Task: estimate the HSE result for a vacant Hf site (Va_Hf) in orthorhombic HfO2 (space group Pca21, No. 29) (most favourable atomic arrangement for each defect charge) (remark: a doubtful state; not checked against measurements).
Answer: CTL (-2/-4) referenced to the valence band edge, cell volume changed hydrostatically by -1.5% 2.075 eV, CTL (-2/-4) referenced to the valence band edge, cell volume changed hydrostatically by +1.5% 1.964 eV, (-2/-4) charge transition level above the VBM at -2% biaxial strain in the (001) plane 2.172 eV, (-2/-4) charge transition level above the VBM at +2% biaxial strain in the (001) plane 1.861 eV, (-2/-4) charge transition level above the VBM at -1% strain under uniaxial stress along [100] 2.047 eV and (-2/-4) charge transition level above the VBM at +1% strain under uniaxial stress along [100] 1.987 eV

Q: What does HSE give for O on P's site next to Si on Ga's site in zinc-blende GaP (space group F-43m) (in its lowest form at each charge) (remark: the pair may not be bound; not checked against measurements)?
A: The CTL (+2/0) referenced to the valence band edge, cell volume changed hydrostatically by -1.5% is 0.865 eV, the CTL (+2/0) referenced to the valence band edge, cell volume changed hydrostatically by +1.5% is 0.990 eV, the ε(+2/0) − E_VBM at -2% (001) biaxial strain, lowest-energy orientation is 0.626 eV, the ε(+2/0) − E_VBM at +2% (001) biaxial strain, lowest-energy orientation is 0.836 eV, the (+2/0) charge transition level above the VBM at -1% strain under uniaxial stress along [110], most favorable defect orientation is 0.827 eV and the (+2/0) charge transition level above the VBM at +1% strain under uniaxial stress along [110], most favorable defect orientation is 0.899 eV.

Q: What does HSE give for an Os-on-Mg substitution (Os_Mg) in B1 MgO (most favourable atomic arrangement for each defect charge) (remark: the supercell may bias an open shell's anisotropy; not checked against measurements)?
A: The CTL (+2/+1) referenced to the valence band edge, cell volume changed hydrostatically by -1.5% is 2.460 eV, the CTL (+2/+1) referenced to the valence band edge, cell volume changed hydrostatically by +1.5% is 2.549 eV, the ε(+2/+1) − E_VBM at -2% (001) biaxial strain, lowest-energy orientation is 2.369 eV, the ε(+2/+1) − E_VBM at +2% (001) biaxial strain, lowest-energy orientation is 2.580 eV, the (+2/+1) charge transition level above the VBM at -1% strain under uniaxial stress along [110], most favorable defect orientation is 2.449 eV and the (+2/+1) charge transition level above the VBM at +1% strain under uniaxial stress along [110], most favorable defect orientation is 2.481 eV.

Task: estimate the HSE result for O on C's site next to interstitial F in 4H-SiC (space group P63mc) (in its lowest form at each charge) (remark: not checked against measurements).
Answer: CTL (+1/0) referenced to the valence band edge, cell volume changed hydrostatically by -1.5% 2.841 eV, CTL (+1/0) referenced to the valence band edge, cell volume changed hydrostatically by +1.5% 2.790 eV, (+1/0) charge transition level above the VBM at -2% biaxial strain in the (001) plane 2.749 eV, (+1/0) charge transition level above the VBM at +2% biaxial strain in the (001) plane 2.718 eV, (+1/0) charge transition level above the VBM at -1% strain under uniaxial stress along [100], most favorable defect orientation 2.769 eV and (+1/0) charge transition level above the VBM at +1% strain under uniaxial stress along [100], most favorable defect orientation 2.793 eV